Computed values

Crystal; Symmetry; Case; Functional; Result
EuCo₂Ga₃; Cmcm; -; PBE+U; largest spin moment on one atom 6.740 μB
AuCu₃Sn₄; P3̄m1; +1.2% shear strain between [11-20] and [1-100]; DFT-PBE; "mean distance to the nearest neighbour 2.653 Å; shortest distance from Au to its first shell of neighbours 2.708 Å; longest distance from Au to its first shell of neighbours 2.865 Å"